Simulation summary

## ordered In1.5Ga0.5O3 in R3, rhombohedral, +3.6% shear strain between [0001] and [11-20]
DFT-PBE results
avg. NN distance rNN: 2.069 angstrom
shortest center-to-vertex distance in the In coordination polyhedron: 2.119 angstrom
maximum distance from In to its first-shell neighbors: 2.340 angstrom

## ordered W0.5Mo0.5O3 in P4mm, tetragonal, +2% biaxial strain in the (001) plane, other dimensions held
DFT-r2SCAN results
remark: doubtful
avg. NN distance rNN: 1.829 angstrom
shortest center-to-vertex distance in the Mo coordination polyhedron: 1.709 angstrom

## Sc3Al2N5 in R-3m, +4.5% shear strain between [1-100] and [0001]
DFT-PBEsol results
avg. NN distance rNN: 2.087 angstrom
shortest center-to-vertex distance in the Al coordination polyhedron: 2.036 angstrom
maximum distance from Al to its first-shell neighbors: 2.128 angstrom

## ordered Ge0.75Sn0.25O, free-standing 2D crystal
DFT-PBE results
avg. NN distance rNN: 1.974 angstrom
thickness d from the bottommost to the topmost atom: 2.549 angstrom
unit-cell parameter a: 4.475 angstrom
cell length b: 5.309 angstrom
average distance from the Ge site to its 5 nearest neighbors: 2.353 angstrom